{"compound": "orthorhombic Al4GeO10Si", "space_group": "Amm2, #38", "system": "neutral O vacancy (V_O) (site 2 of 6), supercell size: 48 atoms", "method": "optB88-vdW", "calculated gap between filled and empty levels [eV]": 2.153}
{"compound": "La2MoO6", "space_group": "I41/acd", "system": "Pt substituting for Mo, 1 in 4", "method": "HSE06 hybrid DFT", "calculated gap between filled and empty levels [eV]": 1.544, "net spin moment of the cell [μB]": 2, "largest spin moment on one atom [μB]": 0.615}
{"compound": "monoclinic KTe5Tl", "space_group": "Cm, #8", "system": "substitutional Si on the Tl site (Si_Tl), 1/4 substitution", "method": "HSE06 hybrid DFT", "calculated gap between filled and empty levels [eV]": 0.000}
{"compound": "kesterite BeCu2Se4Sn", "system": "substitutional Pb on the Sn site (Pb_Sn), 1/4 substitution", "method": "HSE06 hybrid DFT", "calculated gap between filled and empty levels [eV]": 0.579}
{"compound": "chalcopyrite CGSe", "system": "substitutional Cr on the Cu site (Cr_Cu), 1/8 substitution", "method": "HISS", "calculated gap between filled and empty levels [eV]": 1.265, "net spin moment of the cell [μB]": 5, "largest spin moment on one atom [μB]": 4.181}
{"compound": "1T-platinum disulphide", "system": "substitutional Bi on the Pt site (Bi_Pt), 1/9 substitution", "method": "HSE06 hybrid DFT", "calculated gap between filled and empty levels [eV]": 0.590, "net spin moment of the cell [μB]": 1, "largest spin moment on one atom [μB]": 0.109}
{"compound": "trigonal FeMg2Se4Te4Zn5", "space_group": "P3m1, #156", "system": "well-separated dopants", "method": "DFT (PBEsol)", "calculated gap between filled and empty levels [eV]": 0.000}
{"compound": "trigonal CrCs2I6Li", "space_group": "P-3m1, #164", "system": "substitutional Te on the I site (Te_I), 1/18 substitution", "method": "HSE06 hybrid DFT", "calculated gap between filled and empty levels [eV]": 1.490, "net spin moment of the cell [μB]": 10, "largest spin moment on one atom [μB]": 3.289}